| formula | symmetry | case | theory | result |
|---|---|---|---|---|
| Cd4Sb3As | P21 | - | r2SCAN+rVV10 | shear modulus 23 GPa; Young's modulus 59 GPa |
| SnTe3O8 | Ia-3 | gap: G0W0 | G₀W₀@r2SCAN | calculated least direct gap by G0W0, before the exciton 5.21 eV |